Calculated properties

1. protolytic elimination of HCl from Ti(CH3)(NH2)Cl2 + NH3 to form Ti(CH3)(NH2)2Cl in the gas phase: CCSD(T)//ωB97X-D3(BJ) (remark: the same calculation in ωB97M-V missed its lab check on activation energies; the saddle lies below the separated products; its basis overbinds saddles with such heavy atoms, so the barrier is probably too low) ΔH‡ (298 K, singlet path, vs. separated reactants) 65.8 kJ/mol
2. Pt(CH2)(CH3)(CO)2 + HCl abstraction channel of the gas-phase Cl + Pt(CH3)2(CO)2 reaction: ωB97M-V//ωB97X-D3(BJ) (remark: this method missed its lab check on activation energies; the saddle lies below the separated products) activation enthalpy ΔH‡ at 298 K for the doublet pathway from isolated reactants -29.4 kJ/mol
3. protolytic elimination of H2 from GeH4 + CH3CH2OH to form GeH3OCH2CH3 in the gas phase: r²SCAN-D4//ωB97X-D3(BJ) (remark: the same calculation in ωB97M-V missed its lab check on activation energies) ΔH‡ (298 K, singlet path, vs. separated reactants) 158.4 kJ/mol
4. the gas-phase protolysis SiHBr3 + H2 → SiH2Br2 + HBr: r²SCAN-D4//ωB97X-D3(BJ) (remark: the same calculation in ωB97M-V missed its lab check on activation energies) ΔH‡ (298 K, singlet path, vs. separated reactants) 207.6 kJ/mol
5. the gas-phase insertion SiCl(CH3)3 + SiF2 → CH3Si(CH3)2SiClF2: PBE0-D3(BJ)//ωB97X-D3(BJ) (remark: the same calculation in ωB97M-V missed its lab check on activation energies) ΔH‡ (298 K, singlet path, vs. separated reactants) 47.0 kJ/mol
6. protolytic elimination of HCl from SiCl2F2 + HF to form SiClF3 in the gas phase: ωB97M-V//ωB97X-D3(BJ) (remark: this method missed its lab check on activation energies) ΔH‡ (298 K, singlet path, vs. separated reactants) 101.3 kJ/mol
7. gas-phase protolysis Pt(CH3)(cod)Cl + HCl → Pt(cod)Cl2 + CH4, cod: 1,5-cyclooctadiene: ωB97M-V//ωB97X-D3(BJ) (remark: this method missed its lab check on activation energies) ΔH‡ (298 K, singlet path, vs. separated reactants) 83.6 kJ/mol
8. the gas-phase protolysis InCl3 + PH3 → In(PH2)Cl2 + HCl: ωB97M-V//ωB97X-D3(BJ) (remark: this method missed its lab check on activation energies) ΔH‡ (298 K, singlet path, vs. separated reactants) 60.0 kJ/mol